According to r2SCAN+rVV10 shifted to the HSE06 gap, C5H6Cl2GaN [P-1, No. 2] has an energy at which direct absorption first reaches 1 per micrometre of 5.00 eV, a calculated energy difference ΔE (absorption onset minus band gap) of 0.06 eV, an energy at which direct absorption first reaches 10 per micrometre of 5.20 eV, a 589 nm absorption coefficient due to k-conserving transitions of 0.00 per μm and a maximum theoretical PV efficiency for a 0.5-micrometer-thick absorber (direct absorption only) of 0.0 %.
According to r2SCAN+rVV10 shifted to the HSE06 gap, K3ErTm2Se6 [C2/m, No. 12] (remark: 4f levels left out) has an energy at which direct absorption first reaches 1 per micrometre of 3.68 eV, a calculated energy difference ΔE (absorption onset minus band gap) of 0.92 eV, an energy at which direct absorption first reaches 10 per micrometre of 3.76 eV, a 589 nm absorption coefficient due to k-conserving transitions of 0.00 per μm and a maximum theoretical PV efficiency for a 0.5-micrometer-thick absorber (direct absorption only) of 0.5 %.
At the r2SCAN shifted to the HSE06 gap level, KCaBO3 [P63/mmc, No. 194] shows an energy at which direct absorption first reaches 1 per micrometre of 6.41 eV, a calculated energy difference ΔE (absorption onset minus band gap) of 1.21 eV, an energy at which direct absorption first reaches 10 per micrometre of 7.74 eV, a 589 nm absorption coefficient due to k-conserving transitions of 0.00 per μm and a maximum theoretical PV efficiency for a 0.5-micrometer-thick absorber (direct absorption only) of 0.0 %.
According to r2SCAN+rVV10 shifted to the HSE06 gap, Np(HPO3)2 [C2/m, No. 12] has an energy at which direct absorption first reaches 1 per micrometre of 4.00 eV, a calculated energy difference ΔE (absorption onset minus band gap) of 0.07 eV, an energy at which direct absorption first reaches 10 per micrometre of 5.93 eV, a 589 nm absorption coefficient due to k-conserving transitions of 0.00 per μm and a maximum theoretical PV efficiency for a 0.5-micrometer-thick absorber (direct absorption only) of 0.0 %.
At the r2SCAN+rVV10 shifted to the HSE06 gap level, Ca2TeBr2 [P-3m1, No. 164] shows an energy at which direct absorption first reaches 1 per micrometre of 4.08 eV, a calculated energy difference ΔE (absorption onset minus band gap) of 0.68 eV, an energy at which direct absorption first reaches 10 per micrometre of 4.15 eV, a 589 nm absorption coefficient due to k-conserving transitions of 0.00 per μm and a maximum theoretical PV efficiency for a 0.5-micrometer-thick absorber (direct absorption only) of 0.0 %.
At the r2SCAN shifted to the HSE06 gap level, Ba3Dy4O9 [R32, No. 155] (remark: 4f levels left out) shows an energy at which direct absorption first reaches 1 per micrometre of 4.87 eV, a calculated energy difference ΔE (absorption onset minus band gap) of 0.16 eV, an energy at which direct absorption first reaches 10 per micrometre of 5.13 eV, a 589 nm absorption coefficient due to k-conserving transitions of 0.00 per μm and a maximum theoretical PV efficiency for a 0.5-micrometer-thick absorber (direct absorption only) of 0.0 %.
At the r2SCAN shifted to the HSE06 gap level, langasite-type calcium niobium gallium silicate shows an energy at which direct absorption first reaches 1 per micrometre of 5.43 eV, a calculated energy difference ΔE (absorption onset minus band gap) of 0.09 eV, an energy at which direct absorption first reaches 10 per micrometre of 5.44 eV, a 589 nm absorption coefficient due to k-conserving transitions of 0.00 per μm and a maximum theoretical PV efficiency for a 0.5-micrometer-thick absorber (direct absorption only) of 0.0 %.
At the r2SCAN+rVV10 shifted to the HSE06 gap level, C6H4BO2Br [C2/c, No. 15] shows an energy at which direct absorption first reaches 1 per micrometre of 4.76 eV, a calculated energy difference ΔE (absorption onset minus band gap) of 0.22 eV, an energy at which direct absorption first reaches 10 per micrometre of 4.96 eV, a 589 nm absorption coefficient due to k-conserving transitions of 0.00 per μm and a maximum theoretical PV efficiency for a 0.5-micrometer-thick absorber (direct absorption only) of 0.0 %.
According to r2SCAN+U shifted to the HSE06 gap, NiInGaF6 [P312] has an energy at which direct absorption first reaches 1 per micrometre of 4.46 eV, a calculated energy difference ΔE (absorption onset minus band gap) of 0.13 eV, an energy at which direct absorption first reaches 10 per micrometre of 5.12 eV, a 589 nm absorption coefficient due to k-conserving transitions of 0.00 per μm and a maximum theoretical PV efficiency for a 0.5-micrometer-thick absorber (direct absorption only) of 0.0 %.
At the r2SCAN shifted to the HSE06 gap level, Ca2PuO5 [C2/c] shows an energy at which direct absorption first reaches 1 per micrometre of 3.01 eV, a calculated energy difference ΔE (absorption onset minus band gap) of 0.04 eV, an energy at which direct absorption first reaches 10 per micrometre of 4.18 eV, a 589 nm absorption coefficient due to k-conserving transitions of 0.00 per μm and a maximum theoretical PV efficiency for a 0.5-micrometer-thick absorber (direct absorption only) of 1.9 %.
At the r2SCAN+U shifted to the HSE06 gap level, AgFeF4 [Pmna, No. 53] shows an energy at which direct absorption first reaches 1 per micrometre of 3.39 eV, a calculated energy difference ΔE (absorption onset minus band gap) of 0.18 eV, an energy at which direct absorption first reaches 10 per micrometre of 3.53 eV, a 589 nm absorption coefficient due to k-conserving transitions of 0.00 per μm and a maximum theoretical PV efficiency for a 0.5-micrometer-thick absorber (direct absorption only) of 1.5 %.
At the r2SCAN+U shifted to the HSE06 gap level, TlNiP3O9 [R3, No. 146] shows an energy at which direct absorption first reaches 1 per micrometre of 6.02 eV, a calculated energy difference ΔE (absorption onset minus band gap) of 0.14 eV, an energy at which direct absorption first reaches 10 per micrometre of 6.78 eV, a 589 nm absorption coefficient due to k-conserving transitions of 0.00 per μm and a maximum theoretical PV efficiency for a 0.5-micrometer-thick absorber (direct absorption only) of 0.0 %.
According to r2SCAN+rVV10 shifted to the HSE06 gap, C14H12N6S2 [P-1, No. 2] has an energy at which direct absorption first reaches 1 per micrometre of 3.24 eV, a calculated energy difference ΔE (absorption onset minus band gap) of 0.02 eV, an energy at which direct absorption first reaches 10 per micrometre of 3.24 eV, a 589 nm absorption coefficient due to k-conserving transitions of 0.00 per μm and a maximum theoretical PV efficiency for a 0.5-micrometer-thick absorber (direct absorption only) of 2.0 %.
At the r2SCAN shifted to the HSE06 gap level, Fr3LaNb2O8 [P-3m1, No. 164] shows an energy at which direct absorption first reaches 1 per micrometre of 5.89 eV, a calculated energy difference ΔE (absorption onset minus band gap) of 0.25 eV, an energy at which direct absorption first reaches 10 per micrometre of 6.22 eV, a 589 nm absorption coefficient due to k-conserving transitions of 0.00 per μm and a maximum theoretical PV efficiency for a 0.5-micrometer-thick absorber (direct absorption only) of 0.0 %.
At the r2SCAN+rVV10 shifted to the HSE06 gap level, Pm3TmS6 [R-3] (remark: 4f levels left out) shows an energy at which direct absorption first reaches 1 per micrometre of 3.62 eV, a calculated energy difference ΔE (absorption onset minus band gap) of 0.07 eV, an energy at which direct absorption first reaches 10 per micrometre of 3.87 eV, a 589 nm absorption coefficient due to k-conserving transitions of 0.00 per μm and a maximum theoretical PV efficiency for a 0.5-micrometer-thick absorber (direct absorption only) of 0.7 %.
At the r2SCAN shifted to the HSE06 gap level, Ho3Si3O10F [P21/c, No. 14] (remark: 4f levels left out) shows an energy at which direct absorption first reaches 1 per micrometre of 7.61 eV, a calculated energy difference ΔE (absorption onset minus band gap) of 0.59 eV, an energy at which direct absorption first reaches 10 per micrometre of 8.11 eV, a 589 nm absorption coefficient due to k-conserving transitions of 0.00 per μm and a maximum theoretical PV efficiency for a 0.5-micrometer-thick absorber (direct absorption only) of 0.0 %.